When Ba2O(O2) (space group P4/nmm) (start: r²SCAN) is calculated with G₀W₀@r2SCAN, the smallest vertical quasi-particle gap at the G₀W₀ level with an r²SCAN reference is 3.80 eV and the direct QP gap minus fundamental QP gap (G_0W_0 from r2SCAN) is 0.27 eV.